{"formula": "a-InGaZnO4 (cooling rate 270 K/ps)", "case": "Zn atom (bonded to 5 O; 3.17 Å from the defect) at an O vacancy (charge +2; the missing O was bonded to 1 In, 1 Ga and 2 Zn; nearest metals In at 2.4 Å, Zn at 2.4 Å, Ga at 2.6 Å, Zn at 3.0 Å and Zn at 3.2 Å)", "xc": "r²SCAN", "remark": "such values missed their lab check; a learned potential made the glass", "quadrupole coupling C_Q of ⁶⁷Zn [MHz]": -23.6, "field-gradient asymmetry η": 0.30}